## Cu1 Se1 (Cmcm)
r2SCAN+rVV10 results
states at the Fermi level: 0.42 per eV per atom

## Ca3Si2O7 (P21/c)
DFT-r2SCAN results
gap slope with pressure: 44.1 meV/GPa
calculated gap slope with log volume: -4.09 eV
calculated least direct gap slope with log volume: -4.09 eV
hydrostatic bulk modulus: 92.6 GPa